Simulation summary

Q: What does r²SCAN give for monoclinic V<sub>16</sub>PSe<sub>15</sub> (Cm, #8)?
A: The ΔH<sub>f</sub> is -1.03 eV per atom.

Q: What does r²SCAN give for tetragonal Ti<sub>2</sub>ZnGa (P4/mmm, #123)?
A: The ΔH<sub>f</sub> is -0.42 eV per atom.

Task: estimate the r²SCAN result for triclinic Bi<sub>16</sub>Ti<sub>15</sub>SnO<sub>56</sub> (P-1, #2).
Answer: ΔH<sub>f</sub> -2.35 eV per atom

Task: estimate the r2SCAN+rVV10 result for ScTiSb (P4/nmm).
Answer: ΔH<sub>f</sub> -0.83 eV per atom

Q: What does r²SCAN give for Mg3HfRh4 (P4/mmm)?
A: The ΔH<sub>f</sub> is -0.74 eV per atom.

Task: estimate the r²SCAN result for monoclinic Hf<sub>18</sub>SiC<sub>12</sub>O<sub>5</sub> (Cm, #8) (non-spin-polarized).
Answer: ΔH<sub>f</sub> -1.52 eV per atom

Task: estimate the r2SCANh result for triclinic Ag<sub>4</sub>Ir<sub>3</sub>V(SO<sub>4</sub>)<sub>8</sub> (P-1, #2).
Answer: ΔH<sub>f</sub> -1.25 eV per atom

Q: What does HSE06 give for monoclinic Ag<sub>2</sub>HgGeTeS<sub>3</sub> (Cm, #8)?
A: The ΔH<sub>f</sub> is -0.27 eV per atom.

Q: What does r²SCAN give for monoclinic MgNi<sub>3</sub>P<sub>2</sub> (C2/m, #12)?
A: The ΔH<sub>f</sub> is -0.61 eV per atom.

Q: What does r2SCAN+rVV10 give for monoclinic Ca<sub>2</sub>Ag<sub>2</sub>Hg (C2/m, #12)?
A: The ΔH<sub>f</sub> is -0.38 eV per atom.

Q: What does r²SCAN give for orthorhombic ordered HgSe<sub>0.25</sub>S<sub>0.75</sub> (Pmn2<sub>1</sub>, #31)?
A: The ΔH<sub>f</sub> is -0.22 eV per atom.

Q: What does r²SCAN give for tetragonal Lu<sub>2</sub>CoAl<sub>4</sub>Si<sub>2</sub> (I4/mmm, #139)?
A: The ΔH<sub>f</sub> is -0.60 eV per atom.

Q: What does r²SCAN give for orthorhombic YSc<sub>2</sub>Si<sub>4</sub> (Immm, #71)?
A: The ΔH<sub>f</sub> is -0.77 eV per atom.

Q: What does r²SCAN give for monoclinic Sr<sub>7</sub>Au<sub>5</sub> (C2/m, #12)?
A: The ΔH<sub>f</sub> is -0.70 eV per atom.

Q: What does r2SCAN+D4 give for trigonal Au<sub>3</sub>Bi<sub>5</sub>Sb (P31m, #157)?
A: The ΔH<sub>f</sub> is 0.01 eV per atom.

Q: What does r2SCAN+rVV10 give for monoclinic ZrGeTe<sub>3</sub> (C2/m, #12)?
A: The ΔH<sub>f</sub> is -0.57 eV per atom.

Task: estimate the r²SCAN result for monoclinic Sr<sub>2</sub>MgAl<sub>3</sub> (Cm, #8).
Answer: ΔH<sub>f</sub> -0.23 eV per atom

Task: estimate the r²SCAN result for ErCu8Al4 (I4/mmm).
Answer: ΔH<sub>f</sub> -0.29 eV per atom

Q: What does r²SCAN give for monoclinic RuSi<sub>2</sub> (C2/m, #12)?
A: The ΔH<sub>f</sub> is -0.49 eV per atom.
Measurements on RuSi2 (phase not stated) find a formation enthalpy of -16 kcal/mol (298 K).

Q: What does r²SCAN give for monoclinic Mn<sub>16</sub>Rh<sub>15</sub>AuSi<sub>16</sub> (Cm, #8)?
A: The ΔH<sub>f</sub> is -0.69 eV per atom.

Task: estimate the r²SCAN result for triclinic Mg<sub>8</sub>Hg<sub>3</sub>MoS<sub>12</sub> (P1, #1).
Answer: ΔH<sub>f</sub> -1.10 eV per atom

Task: estimate the HSE06 result for SrZrO3 (Cmcm).
Answer: ΔH<sub>f</sub> -3.41 eV per atom
Experiment gives SrZrO3 (Pnma) a formation enthalpy of -1767.3 kJ/mol (298 K).

Q: What does HSE06 give for orthorhombic RbCuO<sub>2</sub> (Cmcm, #63)?
A: The ΔH<sub>f</sub> is -0.94 eV per atom.

Q: What does r²SCAN give for the terbium palladium germanide TbPd2Ge2 (I4/mmm)?
A: The ΔH<sub>f</sub> is -0.85 eV per atom.